Simulation summary

| Formula | Symmetry | System | Theory | Calculated direct band gap [eV] |
|---|---|---|---|---|
| Fr4RbBr5 (010) surface | Immm | 10.9 Å thick layer | hybrid DFT (HSE06) | 4.968 |